Calculated properties

Calculations on a TaMnGe4(100) slab in No. 12 (thickness t = 12.2 Å) with PBEsol (remark: doubtful: it includes the strain energy of another functional's geometry) yield a surface energy per unit area of 1.14 J m⁻².
Calculations on an In6As5Sb(010) slab in No. 8 (thickness t = 6.5 Å) with PET-OMAD-S (machine-learned potential) yield a surface energy per unit area of 0.55 J m⁻².
Calculations on a B3 AlSb(110) slab (thickness t = 8.8 Å) with LDA (remark: doubtful: it includes the strain energy of another functional's geometry) yield a surface energy per unit area of 0.71 J m⁻².
Calculations on the (010) surface of Cd2SnO4 in Pbam (10.0 Å film) with PBE (remark: doubtful: it includes the strain energy of another functional's geometry) yield a surface energy per unit area of 0.85 J m⁻².